DFT results

When the surface step CHC(O)O* + O* → CC(O)O* + OH* on the (321) face of molybdenum is calculated with rev-vdW-DF2, the C-H distance in the transition state (breaking bond) is 1.53 Å, the H-O distance in the transition state (forming bond) is 1.25 Å, the magnitude of the transition state's imaginary frequency (rigid slab) is 1483 cm-1, the net Bader charge on the adsorbate in the transition state is -2.57 e and the zero-point correction to the forward barrier is -0.11 eV. When CH3CHCH2* → CH2CHCH2* + H* on Cu(111) is calculated with rev-vdW-DF2, the C-H distance in the transition state (breaking bond) is 1.61 Å, the magnitude of the transition state's imaginary frequency (rigid slab) is 1013 cm-1, the net Bader charge on the adsorbate in the transition state is -0.22 e and the zero-point correction to the forward barrier is -0.18 eV. We ran rev-vdW-DF2 on CH3C(CH2)CH2* → CH3C(CH)CH2* + H* on the Si-terminated Mo3Si(110) surface and found that its C-H distance in the transition state (breaking bond) is 1.46 Å, its magnitude of the transition state's imaginary frequency (rigid slab) is 861 cm-1, its net Bader charge on the adsorbate in the transition state is -1.56 e and its zero-point correction to the forward barrier is -0.18 eV. When the reaction Ru(C2H5)Cp(CO)2* → Ru(C2H4)Cp(CO)2* + H* on Ru(0001) is calculated with rev-vdW-DF2, the C-H distance in the transition state (breaking bond) is 1.57 Å, the magnitude of the transition state's imaginary frequency (rigid slab) is 975 cm-1, the net Bader charge on the adsorbate in the transition state is -0.93 e and the zero-point correction to the forward barrier is -0.19 eV. We ran rev-vdW-DF2 on dissociation of adsorbed cyclo[CH2CH2CHCHCH2CHCHCH] into cyclo[CH2CHCHCHCH2CHCHCH]* and H* on Rh(111) and found that its C-H distance in the transition state (breaking bond) is 1.48 Å, its magnitude of the transition state's imaginary frequency (rigid slab) is 878 cm-1, its net Bader charge on the adsorbate in the transition state is -0.15 e and its zero-point correction to the forward barrier is -0.14 eV. When H loss from CH3C(CH)CH2* to give CH3C(CH)CH* and H* on the N-terminated (10-11) facet of epsilon-TaN is calculated with rev-vdW-DF2, the C-H distance in the transition state (breaking bond) is 1.50 Å, the magnitude of the transition state's imaginary frequency (rigid slab) is 1127 cm-1, the net Bader charge on the adsorbate in the transition state is -1.32 e and the zero-point correction to the forward barrier is -0.06 eV. When CH2CF2* → CHCF2* + H* on Ir(111) is calculated with rev-vdW-DF2, the C-H distance in the transition state (breaking bond) is 1.47 Å, the magnitude of the transition state's imaginary frequency (rigid slab) is 700 cm-1, the net Bader charge on the adsorbate in the transition state is -0.34 e and the zero-point correction to the forward barrier is -0.14 eV. We ran rev-vdW-DF2 on CH3CH2I* → CH2CH2I* + H* on W(110) (remark: further bonds break past the saddle) and found that its C-H distance in the transition state (breaking bond) is 1.21 Å, its magnitude of the transition state's imaginary frequency (rigid slab) is 70 cm-1, its net Bader charge on the adsorbate in the transition state is -0.33 e and its zero-point correction to the forward barrier is -0.10 eV. When the reaction dmap* → CH3N(CH3)CH2C(CH3)O* + H* on Al-terminated θ-CuAl2(001) (dmap: 1-dimethylamino-2-propoxide) is calculated with rev-vdW-DF2 (remark: the saddle has no imaginary mode on a rigid slab), the C-H distance in the transition state (breaking bond) is 2.15 Å, the net Bader charge on the adsorbate in the transition state is -1.52 e and the zero-point correction to the forward barrier is -0.21 eV. When the loss of one H atom from adsorbed CH2CC to the Al/Rh-terminated RhAl(110) surface, leaving CHCC* and H* is calculated with rev-vdW-DF2, the C-H distance in the transition state (breaking bond) is 1.72 Å, the magnitude of the transition state's imaginary frequency (rigid slab) is 850 cm-1, the net Bader charge on the adsorbate in the transition state is -1.47 e and the zero-point correction to the forward barrier is -0.14 eV. When the MoSi2(10-11) surface reaction CH2NH2* → CHNH2* + H* (hexagonal crystal structure, Si-terminated slab) is calculated with rev-vdW-DF2, the C-H distance in the transition state (breaking bond) is 1.53 Å, the magnitude of the transition state's imaginary frequency (rigid slab) is 1048 cm-1, the net Bader charge on the adsorbate in the transition state is -1.01 e and the zero-point correction to the forward barrier is -0.17 eV. We ran rev-vdW-DF2 on the reaction Ti(Cp)* → Ti(cyclo[CCHCHCHCH])* + H* on Si-terminated C54-TiSi2(111) (remark: the barrier may be too low, as DFT didn't follow the whole path) and found that its C-H distance in the transition state (breaking bond) is 1.91 Å, its magnitude of the transition state's imaginary frequency (rigid slab) is 159 cm-1, its net Bader charge on the adsorbate in the transition state is -0.12 e and its zero-point correction to the forward barrier is -0.18 eV. We ran rev-vdW-DF2 on CH3N* → CH2N* + H* on the Si-terminated CoSi2(111) surface and found that its C-H distance in the transition state (breaking bond) is 1.58 Å, its magnitude of the transition state's imaginary frequency (rigid slab) is 969 cm-1, its net Bader charge on the adsorbate in the transition state is -1.20 e and its zero-point correction to the forward barrier is -0.14 eV. We ran rev-vdW-DF2 on the surface step CH2C* + O* → CHC* + OH* on the (0001) face of cobalt and found that its C-H distance in the transition state (breaking bond) is 1.43 Å, its H-O distance in the transition state (forming bond) is 1.29 Å, its magnitude of the transition state's imaginary frequency (rigid slab) is 1570 cm-1, its net Bader charge on the adsorbate in the transition state is -1.48 e and its zero-point correction to the forward barrier is -0.18 eV. We ran rev-vdW-DF2 on the reaction Ti(N(CH3)2)2Cl2* → Ti(CH3NCH2)(N(CH3)2)Cl2* + H* on Al-terminated Al3Ti(110) and found that its C-H distance in the transition state (breaking bond) is 1.63 Å, its magnitude of the transition state's imaginary frequency (rigid slab) is 1303 cm-1, its net Bader charge on the adsorbate in the transition state is -2.45 e and its zero-point correction to the forward barrier is -0.21 eV.